[DFT (PBE)] Si3 Sn1 in P3m1, no. 156, on the lattice of GeSi3: Fermi-level density of states = 0.099 states/eV per atom
[DFT-LDA] SnGe in F-43m: Fermi-level density of states = 0.038 states/eV per atom, modulus of rigidity (Hill average) = 32.67 GPa, Hill Young's modulus EH = 82.09 GPa, C11 = 87.16 GPa, C12 = 40.59 GPa, C44 = 41.00 GPa
[DFT-LDA] B1 TaC: Fermi-level density of states = 0.324 states/eV per atom, Fermi-surface average of vF = 9.532 10⁵ m/s
[DFT (PBE)] Co2 Fe5 Ni3 in P4/mmm, no. 123: Fermi-level density of states = 0.880 states/eV per atom, DOS spin polarization near EF = -61.36 %, maximum spin magnetic moment on a single atom = 2.689 Bohr magnetons
[r2SCAN meta-GGA] Co2ZrSi2 in I4/mmm, -1.5% biaxial strain in the (001) plane: Fermi-level density of states = 0.396 states/eV per atom
[DFT (PBEsol)] Ca1 Si2 Zr1 in Amm2, no. 38, +2% biaxial strain in the (001) plane, other dimensions held: Fermi-level density of states = 0.498 states/eV per atom, Fermi-surface average of vF = 4.001 10⁵ m/s, strain energy = 12.06 meV per atom, half-trace of the in-plane stress tensor (compression negative) = 4.697 GPa
[DFT (PBE)] Sc1 Zr3 in Pm-3m, no. 221, +3.38% shear strain between [110] and [001]: Fermi-level density of states = 1.593 states/eV per atom, strain energy = 3.768 meV per atom, shear stress component = 1.579 GPa
[DFT (PBE)] C1 Nb1 Ta1 in P3m1, no. 156, +1.5% biaxial strain in the (11-20) plane: Fermi-level density of states = 0.260 states/eV per atom, strain energy = 9.322 meV per atom, half-trace of the in-plane stress tensor (compression negative) = 6.998 GPa
[vdW-DF-cx] Ag3 Cu2 Ga1 Ni2 in Pmmm, no. 47, -3% biaxial strain in the (001) plane, other dimensions held: Fermi-level density of states = 0.278 states/eV per atom
[DFT (PBEsol)] Ag1 Mg1 Ti1 Tl1 in F-43m, no. 216: Fermi-level density of states = 0.645 states/eV per atom, Fermi-surface average of vF = 2.770 10⁵ m/s
[r2SCAN meta-GGA] WC-type NbN in P-6m2: Fermi-level density of states = 0.086 states/eV per atom
[DFT (PBEsol)] Mo2Co3Pt3 in Pmmm: Fermi-level density of states = 1.265 states/eV per atom, DOS spin polarization near EF = 18.38 %, maximum spin magnetic moment on a single atom = 0.624 Bohr magnetons
[r2SCAN+SOC] Al1 B4 Ta1 in Pmmm, no. 47: Fermi-level density of states = 0.189 states/eV per atom
[revTPSS] Ga2 Y1 in P6/mmm, no. 191: Fermi-level density of states = 0.410 states/eV per atom, Fermi-surface average of vF = 6.546 10⁵ m/s
[DFT (PBEsol)] Tl2TaNbS5O in Pmmm, at 3 GPa (remark: doubtful): Fermi-level density of states = 0.215 states/eV per atom
[PBE+D3(BJ)] Bi1 Cu1 O2 in P4mm, no. 99: Fermi-level density of states = 0.181 states/eV per atom, Fermi-surface average of vF = 5.311 10⁵ m/s, modulus of rigidity (Hill average) = 20.83 GPa, Hill Young's modulus EH = 56.77 GPa, C11 = 136.7 GPa, C12 = 100.5 GPa